First-principles data

Co₉NbTaTi (Amm2, #38), uniaxial strain ∥ [100]: +2% by TPSS (remark: doubtful) → N(E) within ~0.4 eV of EF 0.953 states/eV per atom, spin polarisation near the Fermi level -54.94 %, maximum spin magnetic moment on a single atom 0.945 μB
C₁₂Th (Fm3̄m, #225), lattice parameters set to ThB₁₂ values by r2SCAN → N(E) within ~0.4 eV of EF 0.314 states/eV per atom